First-principles data

Sc2ZrN3 in Immm was studied in r2SCAN+rVV10, where its difference in reflectivity between polarization directions at a wavelength of 633 nm equals 23 points.
Y3GaN in No. 221 was studied in r2SCAN meta-GGA, where its difference in reflectivity between polarization directions at a wavelength of 633 nm equals 0 points, its avg. imaginary dielectric constant from band-to-band transitions (800–2500 nm) equals 5.1, its spectrally averaged (700–1350 nm) volume-normalised absorption of a small nanosphere in water equals 1.9 μm² per μm³ and its spectrally averaged (400–700 nm) volume-normalised absorption of a small nanosphere in water equals 15.9 μm² per μm³.
NbSeS in P-3m1 was studied in r2SCAN+rVV10, where its difference in reflectivity between polarization directions at a wavelength of 633 nm equals 12 points.
Within r2SCAN meta-GGA, Li2Sr3Nb4O13 in I4/mmm is found to have a difference in reflectivity between polarization directions at a wavelength of 633 nm of 2 points, an avg. imaginary dielectric constant from band-to-band transitions (800–2500 nm) of 6.0, a spectrally averaged (700–1350 nm) volume-normalised absorption of a small nanosphere in water of 35.0 μm² per μm³ and a spectrally averaged (400–700 nm) volume-normalised absorption of a small nanosphere in water of 0.8 μm² per μm³.
cubic perovskite BaMoO3 in Pm-3m (wavelength: 633, thickness: 10) was studied in DFT (PBEsol), where its difference in reflectivity between polarization directions at a wavelength of 633 nm equals 0 points and its a* − b* equals -39.3.
Within r2SCAN+rVV10, Li8In3 in No. 166 is found to have a difference in reflectivity between polarization directions at a wavelength of 633 nm of 2 points, an avg. imaginary dielectric constant from band-to-band transitions (800–2500 nm) of 21.1, a spectrally averaged (700–1350 nm) volume-normalised absorption of a small nanosphere in water of 2.3 μm² per μm³ and a spectrally averaged (400–700 nm) volume-normalised absorption of a small nanosphere in water of 36.7 μm² per μm³.
Within r2SCAN meta-GGA, La3SCl3 in No. 221 is found to have a difference in reflectivity between polarization directions at a wavelength of 633 nm of 0 points.
ScTiN2 in No. 166 was studied in r2SCAN meta-GGA, where its difference in reflectivity between polarization directions at a wavelength of 633 nm equals 7 points and its a* − b* equals 3.8.
Sc5GeTe5 in No. 12 was studied in r2SCAN+rVV10, where its difference in reflectivity between polarization directions at a wavelength of 633 nm equals 4 points, its avg. imaginary dielectric constant from band-to-band transitions (800–2500 nm) equals 5.1, its spectrally averaged (700–1350 nm) volume-normalised absorption of a small nanosphere in water equals 4.1 μm² per μm³ and its spectrally averaged (400–700 nm) volume-normalised absorption of a small nanosphere in water equals 12.5 μm² per μm³.
CaTaN2 in R-3m was studied in r2SCAN meta-GGA, where its difference in reflectivity between polarization directions at a wavelength of 633 nm equals 14 points, its avg. imaginary dielectric constant from band-to-band transitions (800–2500 nm) equals 1.5, its spectrally averaged (700–1350 nm) volume-normalised absorption of a small nanosphere in water equals 18.65 μm² per μm³ and its spectrally averaged (400–700 nm) volume-normalised absorption of a small nanosphere in water equals 18.7 μm² per μm³.
Within r2SCAN meta-GGA, HgSbP in No. 160 is found to have a difference in reflectivity between polarization directions at a wavelength of 633 nm of 2 points.
Sr3Al2Ge2 in No. 71 was studied in r2SCAN meta-GGA, where its difference in reflectivity between polarization directions at a wavelength of 633 nm equals 10 points, its avg. imaginary dielectric constant from band-to-band transitions (800–2500 nm) equals 7.3, its spectrally averaged (700–1350 nm) volume-normalised absorption of a small nanosphere in water equals 3.8 μm² per μm³ and its spectrally averaged (400–700 nm) volume-normalised absorption of a small nanosphere in water equals 12.0 μm² per μm³.
Within r2SCAN meta-GGA, La5S7 in No. 12 is found to have a difference in reflectivity between polarization directions at a wavelength of 633 nm of 2 points, an avg. imaginary dielectric constant from band-to-band transitions (800–2500 nm) of 3.0, a spectrally averaged (700–1350 nm) volume-normalised absorption of a small nanosphere in water of 4.9 μm² per μm³ and a spectrally averaged (400–700 nm) volume-normalised absorption of a small nanosphere in water of 1.9 μm² per μm³.
Within r2SCAN+rVV10, Sr2NbO4 in No. 139 is found to have a difference in reflectivity between polarization directions at a wavelength of 633 nm of 8 points.
Within r2SCAN meta-GGA, La4B2N5 in C2/m is found to have a difference in reflectivity between polarization directions at a wavelength of 633 nm of 9 points.
Within DFT (PBEsol), LiY3Te4 in I4/mmm (wavelength: 633, thickness: 10) is found to have a difference in reflectivity between polarization directions at a wavelength of 633 nm of 2 points, a spectrally averaged (400–700 nm) volume-normalised absorption of a small nanosphere in water of 8.2 μm² per μm³, a spectrally averaged (700–1350 nm) volume-normalised absorption of a small nanosphere in water of 17.1 μm² per μm³ and an avg. imaginary dielectric constant from band-to-band transitions (800–2500 nm) of 5.5.
Within r2SCAN+rVV10, Bi5S7 in No. 12 is found to have a difference in reflectivity between polarization directions at a wavelength of 633 nm of 6 points, an avg. imaginary dielectric constant from band-to-band transitions (800–2500 nm) of 8.7, a spectrally averaged (700–1350 nm) volume-normalised absorption of a small nanosphere in water of 5.0 μm² per μm³ and a spectrally averaged (400–700 nm) volume-normalised absorption of a small nanosphere in water of 5.2 μm² per μm³.
Ca2YSe3 in No. 164 (wavelength: 633, thickness: 10) was studied in DFT (PBEsol), where its difference in reflectivity between polarization directions at a wavelength of 633 nm equals 1 points.
Within r2SCAN meta-GGA, Mg2IrAl in No. 194 is found to have a difference in reflectivity between polarization directions at a wavelength of 633 nm of 13 points, an avg. imaginary dielectric constant from band-to-band transitions (800–2500 nm) of 22.9, a spectrally averaged (700–1350 nm) volume-normalised absorption of a small nanosphere in water of 9.9 μm² per μm³ and a spectrally averaged (400–700 nm) volume-normalised absorption of a small nanosphere in water of 17.0 μm² per μm³.
Within DFT (PBEsol), Al3Se4 in P-43m (wavelength: 633, thickness: 10) is found to have a difference in reflectivity between polarization directions at a wavelength of 633 nm of 0 points, a spectrally averaged (400–700 nm) volume-normalised absorption of a small nanosphere in water of 2.8 μm² per μm³, a spectrally averaged (700–1350 nm) volume-normalised absorption of a small nanosphere in water of 31.6 μm² per μm³ and an avg. imaginary dielectric constant from band-to-band transitions (800–2500 nm) of 4.8.
InNb2O6 in No. 12 was studied in r2SCAN meta-GGA, where its difference in reflectivity between polarization directions at a wavelength of 633 nm equals 26 points and its a* − b* equals 28.8.
Within r2SCAN meta-GGA, BaScO3 in No. 221 is found to have a difference in reflectivity between polarization directions at a wavelength of 633 nm of 0 points, an avg. imaginary dielectric constant from band-to-band transitions (800–2500 nm) of 3.1, a spectrally averaged (700–1350 nm) volume-normalised absorption of a small nanosphere in water of 30.0 μm² per μm³ and a spectrally averaged (400–700 nm) volume-normalised absorption of a small nanosphere in water of 7.1 μm² per μm³.
Within r2SCAN meta-GGA, NbMoTe4 in No. 187 is found to have a difference in reflectivity between polarization directions at a wavelength of 633 nm of 4 points.
CsPd2Sb in No. 59 was studied in r2SCAN+rVV10, where its difference in reflectivity between polarization directions at a wavelength of 633 nm equals 36 points.